Pt1 Sb1 Se1(0 1 0) surface [No. 31], film thickness 5.2 Å | PBEsol (remark: doubtful) | N(E) within ~0.2 eV of EF: 0.509 states/eV per atom
Ag1 Au6 Sn8(11-20) surface [No. 148], film thickness 8.1 Å | PBEsol (remark: doubtful) | N(E) within ~0.2 eV of EF: 0.420 states/eV per atom
Ag1 Pd1 Sc2(1 1 0) surface [No. 123], film thickness 9.4 Å | r²SCAN | N(E) within ~0.2 eV of EF: 0.822 states/eV per atom
Sc4 Zr5(1 1 0) surface [No. 139], film thickness 20.2 Å | HSE06 | N(E) within ~0.2 eV of EF: 0.974 states/eV per atom
Sc3Ru2NiSn3 [P-62m], (10-10) surface, 19.2 Å film | TASK | N(E) within ~0.2 eV of EF: 0.680 states/eV per atom
Ag2 Ca3 Ge4(0 1 0) surface [No. 12], film thickness 4.4 Å | HSE06 | N(E) within ~0.2 eV of EF: 0.463 states/eV per atom
Ge1 Ni1 Zr1(1 0 0) surface [No. 129], film thickness 13.3 Å | PBEsol | N(E) within ~0.2 eV of EF: 0.751 states/eV per atom
Ag1 Al3 Ge2 Sc3(10-10) surface [No. 189], film thickness 11.7 Å | HSE06 | N(E) within ~0.2 eV of EF: 0.403 states/eV per atom
Ni1 Sn3(10-10) surface [No. 176], film thickness 12.2 Å | r²SCAN | N(E) within ~0.2 eV of EF: 0.415 states/eV per atom
Ag1 F6 Te1 [No. 225] | r²SCAN | N(E) within ~0.2 eV of EF: 0.175 states/eV per atom
Ag4 Zn5, (100) thin film, approximately 8 Å thick, {110} in cubic notation, with magnesium replacing the outermost silver | PBEsol (remark: doubtful) | N(E) within ~0.2 eV of EF: 0.334 states/eV per atom
LaPd4Sn2 [P42/mnm], (001) surface, 10.6 Å film | HISS | N(E) within ~0.2 eV of EF: 0.601 states/eV per atom
Fe1 Ru2 V5(1 0 0) surface [No. 139], film thickness 6.2 Å | HSE06 | N(E) within ~0.2 eV of EF: 0.579 states/eV per atom
Ag2 Cu3 Pt1 [No. 47] | r2SCAN+SOC | N(E) within ~0.2 eV of EF: 0.305 states/eV per atom
Ti4Nb3 [I4/mmm], (110) surface, 4.6 Å film | PBEsol | N(E) within ~0.2 eV of EF: 1.424 states/eV per atom
Hf1 N1 Ti2 [No. 65] | PBEsol | N(E) within ~0.2 eV of EF: 0.411 states/eV per atom | ⟨vF⟩: 3.723 10⁵ m/s | Hill-averaged shear modulus GH: 97.62 GPa | VRH Young's modulus: 242.5 GPa | polycrystalline Poisson's ratio ν (Hill average): 0.242 | longitudinal sound speed in the polycrystalline material: 5.889 km s⁻¹